1. low-density amorphous InGaZnO4 (4.75 g/cm³), Ga atom (neighbours O at 1.78, 1.84, 1.86 and 1.97 Å; nearest metal Ga at 2.94 Å; 3.69 Å from the defect) at an O vacancy with one H 3.6 Å away (charge 0; as H on metal; the missing O was bonded to 1 In, 2 Ga and 1 Zn; the metals nearest to the vacant site are Ga at 1.8 Å, Zn at 2.7 Å, Ga at 3.0 Å, Ga at 3.4 Å and Ga at 3.7 Å): LAK on r2SCAN geometries (remark: not checked against measurements; a learned potential made the glass; the isotropic part lacks core polarization; this form is never the stable one in HSE06) ⁶⁹Ga Fermi-contact hyperfine constant 43.2 MHz, ⁶⁹Ga principal hyperfine coupling (smallest in magnitude) 39.9 MHz, intermediate-magnitude principal value of the ⁶⁹Ga hyperfine tensor 40.1 MHz, principal ⁶⁹Ga hyperfine coupling constant of largest magnitude 49.7 MHz
2. Ga-Zn-O in the amorphous phase (Ga:Zn at. ratio 1:5), Ga atom (neighbours O at 1.83, 1.85 and 1.86 Å; nearest metal Zn at 2.70 Å; 1.56 Å from the defect) with the most spin in its sphere at an O vacancy with one H 3.4 Å away (charge 0; as H on metal; the missing O was bonded to 1 Ga and 3 Zn; the metals nearest to the vacant site are Ga at 1.6 Å, Zn at 1.9 Å, Zn at 2.4 Å, Zn at 2.5 Å and Zn at 3.3 Å): LAK on r2SCAN geometries (remark: not checked against measurements; a learned potential made the glass; the structure isn't a minimum in HSE06; the isotropic part lacks core polarization; this form is never the stable one in HSE06) ⁶⁹Ga Fermi-contact hyperfine constant 1282 MHz, ⁶⁹Ga principal hyperfine coupling (smallest in magnitude) 1204 MHz, intermediate-magnitude principal value of the ⁶⁹Ga hyperfine tensor 1209 MHz, principal ⁶⁹Ga hyperfine coupling constant of largest magnitude 1433 MHz
3. Ga-Zn-O in the amorphous phase (Ga:Zn at. ratio 2:1), Ga atom (neighbours O at 1.77, 1.80 and 1.83 Å; nearest metal Ga at 3.09 Å; 1.73 Å from the defect) at an O vacancy (charge +1; the missing O was bonded to 2 Ga and 1 Zn; nearest metals Ga at 1.7 Å, Ga at 1.7 Å, Zn at 2.1 Å, Zn at 3.6 Å and Zn at 3.8 Å): r²SCAN (remark: not checked against measurements; a learned potential made the glass; this method's Ga and In couplings were 30 to 70% too small in two measured radicals; the isotropic part lacks core polarization; this form is never the stable one in HSE06) ⁶⁹Ga Fermi-contact hyperfine constant 345 MHz, ⁶⁹Ga principal hyperfine coupling (smallest in magnitude) 309 MHz, intermediate-magnitude principal value of the ⁶⁹Ga hyperfine tensor 312 MHz, principal ⁶⁹Ga hyperfine coupling constant of largest magnitude 414 MHz
4. amorphous Ga2O3, Ga atom (neighbours O at 1.83, 1.88, 1.89 and 1.89 Å; H at 2.19 Å; nearest metal Ga at 2.82 Å; 2.07 Å from the defect) at an O vacancy holding one H (charge 0; as H on metal; the missing O was bonded to 3 Ga; nearest metals Ga at 1.9 Å, Ga at 2.1 Å, Ga at 2.1 Å, Ga at 3.1 Å and Ga at 3.6 Å): HSE06 on r2SCAN geometries (remark: not checked against measurements; a learned potential made the glass; this method's Ga and In couplings were 30 to 70% too small in two measured radicals; the isotropic part lacks core polarization; this form is never the stable one in HSE06) ⁶⁹Ga Fermi-contact hyperfine constant 267 MHz, ⁶⁹Ga principal hyperfine coupling (smallest in magnitude) 262 MHz, intermediate-magnitude principal value of the ⁶⁹Ga hyperfine tensor 262 MHz, principal ⁶⁹Ga hyperfine coupling constant of largest magnitude 279 MHz